Calculated properties

tetragonal Cu2MgSnTe4 (copper magnesium tin telluride) (#82), Sn_Mg defect by r2SCAN+rVV10 with HSE06 band edges (remark: further charges may be stable) => unpaired-spin count for q = +2 0.00, unpaired-spin count for q = +1 1, unpaired-spin count for q = 0 0.00
monoclinic CdSiAsP (#9), V_P defect by r2SCAN with HSE06 band edges (remark: further charges may be stable) => unpaired-spin count for q = +3 0.00, unpaired-spin count for q = +1 0.00, unpaired-spin count for q = 0 1, unpaired-spin count for q = -1 0.00, unpaired-spin count for q = -2 1
monoclinic C8H4F3N (#14), S_F defect, Wyck. 4e, frac. coords [0.2, 0.61, 0.25] by r2SCAN+rVV10 with HSE06 band edges => unpaired-spin count for q = +1 0.00, unpaired-spin count for q = 0 1, unpaired-spin count for q = -1 0.00
monoclinic SrSi7N10 (#7), C_N defect, 2a site at (0.63, 0.13, 0.3) by r2SCAN with HSE06 band edges => unpaired-spin count for q = +3 0.00, unpaired-spin count for q = +2 1, unpaired-spin count for q = +1 0.00, unpaired-spin count for q = 0 1, unpaired-spin count for q = -1 0.00
tetragonal potassium borohydride (KBH4) (#137), B_i defect by r2SCAN with HSE06 band edges (remark: further charges may be stable) => unpaired-spin count for q = +3 0.00, unpaired-spin count for q = +1 0.00, unpaired-spin count for q = 0 1, unpaired-spin count for q = -1 0.00
tetragonal zirconia (ZrO2) (#137), Ar_i defect by r2SCAN with HSE06 band edges (remark: further charges may be stable) => unpaired-spin count for q = +4 0.00, unpaired-spin count for q = +2 0.00, unpaired-spin count for q = 0 0.00, unpaired-spin count for q = -1 1
kyawthuite (bismuth antimonate), Sn_Bi defect by r2SCAN with HSE06 band edges => unpaired-spin count for q = +1 0.00, unpaired-spin count for q = 0 1, unpaired-spin count for q = -1 0.00
orthorhombic Y4GeO8 (#62), N_O defect, crystallographic site 4c, frac. coords. [0.4, 0.25, 0.31] by r2SCAN with HSE06 band edges => unpaired-spin count for q = +3 0.00, unpaired-spin count for q = +2 1, unpaired-spin count for q = +1 0.00, unpaired-spin count for q = 0 1, unpaired-spin count for q = -1 0.00
maricite-type AgMgVO4, v_Ag defect by r2SCAN with HSE06 band edges (remark: further charges may be stable) => unpaired-spin count for q = 0 1, unpaired-spin count for q = -1 0.00
tetragonal Ag3BiO3 (silver bismuth oxide) (#80), Co_Bi defect, Wyckoff site 8b, x = 0.1, y = 0.78, z = 0.63 by r2SCAN with HSE06 band edges (remark: further charges may be stable) => unpaired-spin count for q = 0 4, unpaired-spin count for q = -1 3, unpaired-spin count for q = -3 3
monoclinic silver tellurite (Ag2TeO3) (#14), Ag_Te defect by r2SCAN with HSE06 band edges => unpaired-spin count for q = +2 1, unpaired-spin count for q = +1 0.00, unpaired-spin count for q = 0 1, unpaired-spin count for q = -1 0.00, unpaired-spin count for q = -2 1, unpaired-spin count for q = -3 0.00
zinc-blende ZnSe (#216), W_Zn defect by r2SCAN with HSE06 band edges => unpaired-spin count for q = +2 2